Simulation summary

CeOI2 (space group No. 160); rev-vdW-DF2; volume 27.2 Å³ per atom